Simulation summary

With r2SCAN+rVV10, we obtain for the reaction Hf(NMe2)4 → C8H23HfN4* + H* (by C-H scission; Hf(NMe2)4 = tetrakis(dimethylamido)hafnium) at a full inhibitor layer of thiophene (bound by thiophene → C4H4S*; 2.5 per nm²), less one molecule per cell, on clean Ru(0001) surface (1.57 nm² cell) an interatomic distance between the reacting carbon and hydrogen atoms at the transition state of 1.54 Å, an interatomic distance between the reacting hydrogen and ruthenium atoms at the transition state of 1.68 Å and an interatomic distance between the reacting carbon and ruthenium atoms at the transition state of 2.29 Å. Calculations on the reaction CoCp2 → C10H9Co* + H* (by C-H scission; CoCp2 = bis(cyclopentadienyl)cobalt) at a full inhibitor layer of acetylacetone (enol) (bound by Hacac → C5H7O2* + ½ H2; 2.7 per nm²) on bare Cu(111) (1.48 nm² cell) with r2SCAN+rVV10 (remark: the inhibitors move aside, over an unknown barrier) yield an interatomic distance between the reacting carbon and hydrogen atoms at the transition state of 1.63 Å, an interatomic distance between the reacting hydrogen and copper atoms at the transition state of 1.57 Å and an interatomic distance between the reacting carbon and copper atoms at the transition state of 2.40 Å. With r2SCAN+rVV10, we obtain for the reaction HfCp(NMe2)3 → C11H22HfN3* + H* (by C-H scission; HfCp(NMe2)3 = (cyclopentadienyl)tris(dimethylamido)hafnium) at a full inhibitor layer of 2,2,6,6-tetramethyl-3,5-heptanedione (enol) (bound by Hthd → C11H19O2* + ½ H2; 1.3 per nm²) on bare W(110) (1.48 nm² cell) an interatomic distance between the reacting carbon and hydrogen atoms at the transition state of 1.83 Å, an interatomic distance between the reacting hydrogen and tungsten atoms at the transition state of 1.99 Å and an interatomic distance between the reacting carbon and tungsten atoms at the transition state of 3.16 Å.